First-principles data

| formula | space group | system | functional | remark | result |
|---|---|---|---|---|---|
| tetragonal ordered Ti$_3$Mo$_{1.5}$W$_{0.5}$Rh | #107 | - | DFT-LDA | doubtful: it includes the strain energy of another functional's geometry | energy of mixing ΔE$_{mix}$ (reference states: Ti$_3$Mo$_2$Rh and Ti$_3$W$_2$Rh, both in space group P4/mmm) 1.479 meV atom⁻¹ |
| monoclinic ferrous pyrophosphate(010) surface | #12 | 11.9 Å thick | hybrid DFT (HSE06) | - | magnetic moment per atom 0.73 μB per atom |
| orthorhombic Mo3ReS6Se2 | Pmm2, No. 25 | neutral S on the Se site, 24 atoms/cell | DFT-LDA | doubtful: the cells may differ in a second way, such as a distortion that only some of them made, so their differences needn't come from the stated change | DOS near E$_F$ (about ±0.4 eV) 0.192 states/eV per atom |
| tetragonal V$_2$CrCo | #123 | neutral chromium vacancy, 32 atoms/cell | DFT (r2SCAN) | doubtful | mean radial displacement of the defect's first coordination shell (positive outward) -0.074 Å; max. displacement of host atoms 0.074 Å |
| monoclinic PtPdZn$_4$ | #12 | - | DFT (r2SCAN) | - | shortest interatomic distance 2.670 Å |
| In3GaP3Sb | Amm2 | - | DD-r2SCANH | - | calculated band gap 1.00 eV |
| orthorhombic YPt$_2$Ge(110) surface | #62 | 7.6 Å thick | hybrid DFT (HSE06) | doubtful: it includes the strain energy of another functional's geometry | E$_{surf}$ 1.33 J/m^2 |
| Ge2STe | P21/m | (110) surface, 16.4 Å film | DFT-LDA | - | ionization potential (IP) 5.07 eV |
| tetragonal HfNiGe$_2$(100) surface | #129 | 9.5 Å thick | SOGGA | doubtful: it includes the strain energy of another functional's geometry | E$_{surf}$ 1.98 J/m^2 |
| hexagonal La$_2$PdCuGe$_2$ | #187 | neutral palladium self-interstitial, 24 atoms per supercell, pure elements as reference | rev-vdW-DF2 | doubtful: it includes the strain energy of another functional's geometry | defect formation enthalpy ΔH$_f$ 0.64 eV |
| In5AlAs6 | C2 | Ga substituting for Al, 1 in 4 | PET-OMAD-S+D3(BJ) (machine-learned potential) | - | substitutional energy 0.21 eV |
| Be2Hf | P6/mmm | (11-20) surface, 9.4 Å film | MACE-MPA-0 (machine-learned potential) | - | E$_{surf}$ 2.11 J/m^2 |
| monoclinic CsAg$_3$Te$_2$ | #12 | - | MACE-MPA-0 (machine-learned potential) | doubtful: it relaxed to a cell whose proportions differ from the given one's by over 8% | G$_H$ 6.22 GPa; E$_{Hill}$ 15.97 GPa; C$_{11}$ 22.30 GPa; C$_{12}$ 7.22 GPa; C$_{13}$ 9.19 GPa; C$_{33}$ 15.99 GPa |
| orthorhombic La$_2$Cu$_2$O$_5$ | #55 | - | DFT-LDA | - | DOS near E$_F$ (about ±0.4 eV) 0.252 states/eV per atom |
| tetragonal ZrTiPdIn(110) surface | #99 | 8.5 Å thick | DFT (PBEsol) | - | E$_{surf}$ 1.55 J/m^2 |
| monoclinic ordered Sn$_{0.25}$Ge$_{0.3125}$Si$_{0.4375}$ | #8 | phosphorus-on-silicon substitution (site 1 of 7), 1/14 substitution | DFT (PBEsol) | - | substitutional energy 0.16 eV |
| hexagonal ordered Mg$_{2.5}$Zn$_{0.5}$Ga | #194 | calcium-on-magnesium substitution (4-fold site), 1/30 substitution | DFT (r2SCAN) | - | DOS near E$_F$ (about ±0.4 eV) 0.256 states/eV per atom |
| trigonal Co$_2$AlSi$_2$ | #164 | antimony-on-silicon substitution, 1/18 substitution | DFT (r2SCAN) | - | lattice parameter a 3.916 Å; length of lattice vector c 4.611 Å; average distance from the impurity site to the 11 nearest atoms 2.658 Å; volume change per atom 1.778 % |
| CdAs4 | P21/c | - | DFT (r2SCAN) | - | DOS near E$_F$ (about ±0.4 eV) 0.064 states/eV per atom |
| tetragonal La$_2$Y$_6$Ag$_3$Au | #107 | - | DFT (PBEsol) | - | crystal density 7.051 g/cc; mean distance to the closest neighbouring atom 3.158 Å; lattice parameter a 5.054 Å; length of lattice vector c 24.56 Å; mean interatomic distance between silver and its 8 nearest neighbouring atoms 3.093 Å; mean interatomic distance between gold and its 8 nearest neighbouring atoms 3.078 Å |
| tetragonal Mn$_3$B$_2$ | #127 | - | DFT (r2SCAN) | - | DOS near E$_F$ (about ±0.2 eV) 0.539 states/eV per atom; spin polarisation in the vicinity of the Fermi level 48.62 %; maximum site-projected spin moment 2.076 μB |
| RhPt$_5$ | - | (100) film, thickness ≈ 10 Å, Ir substituted for the outermost Pt | DFT (PBEsol) | - | DOS near E$_F$ (about ±0.2 eV) 1.674 states/eV per atom |
| orthorhombic Ga$_2$TaSbO$_8$ | #65 | neutral oxygen vacancy (next to 1 Ga, 1 Sb and 1 Ta), 24 atoms/cell | GW (G₀W₀@r2SCAN) | - | calculated largest energy gap near the Fermi level 3.224 eV; calculated E$_{LUMO}$ − E$_{HOMO}$ 3.224 eV |
| orthorhombic Zr$_4$CoNi$_3$ | #25 | yttrium-on-zirconium substitution (next to 4 Co and 3 Ni), 1/16 substitution | hybrid DFT (HSE06) | doubtful: it includes the strain energy of another functional's geometry | substitutional energy 0.69 eV |
| trigonal RbLiRuF$_6$(11-20) surface | #149 | 5.3 Å thick | DFT (PBEsol) | doubtful | electron affinity (EA) 5.86 eV |
| tetragonal CsZn4As3 | P4/mmm, No. 123 | Ra at the Cs position, substitution level 1/4 | OFR2 | doubtful: it includes the strain energy of another functional's geometry | substitutional energy -0.59 eV |
| orthorhombic MgCrGaS$_4$ | #74 | bromine-on-sulfur substitution (next to 1 Cr, 2 Ga and 1 Mg), 1/16 substitution | DFT (r2SCAN) | doubtful: the moment doesn't fit the electron count, so bands are partly filled on this k-mesh | total spin magnetic moment of the cell 12.78 μB; maximum site-projected spin moment 3.205 μB |
| Rb2KOCl | Cmcm | neutral Li interstitial, 30-atom cell, from the pure elements | SevenNet-0 (machine-learned potential) | - | defect formation enthalpy ΔH$_f$ -0.72 eV |
| monoclinic LiVF$_6$(010) surface | #12 | 10.8 Å thick | DFT (PBEsol) | - | electron affinity (EA) 6.81 eV |
| B19 MoRh | - | - | DFT-LDA | doubtful: it includes the strain energy of another functional's geometry | ΔE$_f$ -0.23 eV atom⁻¹ |
| rhombohedral ordered YP$_{0.8}$Sb$_{0.2}$ | #166 | - | DFT (r2SCAN) | - | ΔE$_f$ -1.78 eV atom⁻¹ |
| cubic NbMnFeAl(110) surface | #216 | 10.4 Å thick | DFT (r2SCAN) | doubtful: it includes the strain energy of another functional's geometry | E$_{surf}$ 1.78 J/m^2 |